DFT-HSE06 gives Hf2VAu (space group P4/mmm, tetragonal) a lowest optical phonon frequency at Γ (imaginary shown as negative) of 93.38 cm^-1. HSE12+SOC predicts that La2O3 (space group P-3m1, trigonal) (pressure: 8 GPa) has a computed minimum direct band gap of 5.823 eV. In experiments on La2O3 (C-form, Ia-3), the optical gap is 5.6 eV (film, onset of strong absorption, UV absorption edge). DFT-HSE06 gives ZrTa2C (space group Cmmm, orthorhombic) (+2% biaxial strain parallel to (001), zero out-of-plane strain) a computed band gap E_g of 0.00 eV. vdW-DF3-opt2 gives TiMoNi (space group I4mm, tetragonal) a V/N of 13.8 Å^3/atom. SevenNet-0 (machine-learned potential) predicts that BaZnGa2Si (space group I-4m2) has a lowest optical phonon frequency at Γ (imaginary shown as negative) of 45.39 cm^-1. Stillinger-Weber (force field) predicts that Zn5Se4Te (space group R3m, rhombohedral) has a Voigt–Reuss–Hill shear modulus of 31.44 GPa, a VRH Young's modulus of 82.69 GPa, a C11 of 137.8 GPa, a C12 of 61.83 GPa, a C13 of 44.98 GPa and a C33 of 102.9 GPa. SevenNet-0 (machine-learned potential) gives Al2Si2S5O (space group Cm, monoclinic) a Voigt–Reuss–Hill shear modulus of 29.54 GPa, a VRH Young's modulus of 76.06 GPa, a maximum zone-centre phonon frequency ω_max of the modelled cell of 575.7 cm^-1, a formation energy referenced to the P-31m phases of AlSiO3 and AlSiS3 of 58.54 meV atom⁻¹, a Voigt-Reuss-Hill Poisson ratio ν_VRH of 0.287 and a longitudinal sound velocity v_l (polycrystalline) of 6.184 km/s. M06-SX gives Cd3Mg2SeTe4 (space group I-4m2, tetragonal) (pressure: 4 GPa) a computed minimum direct band gap of 2.282 eV. N12 predicts that In5N2PSbAs (space group Cm, monoclinic) has a computed band gap E_g of 0.00 eV. DFT-r2SCAN gives YScCu4 (space group C2/m, monoclinic) a V/N of 16.2 Å^3/atom. DFT-HSE06 predicts that Ba2TiPbO6 (space group Amm2) has a computed band gap E_g of 1.68 eV. DFT-PBEsol gives NiCu2Sn4 (space group C2/m, monoclinic) (+2% uniaxial deformation along [001]) a lowest optical phonon frequency at Γ (imaginary shown as negative) of 72.43 cm^-1.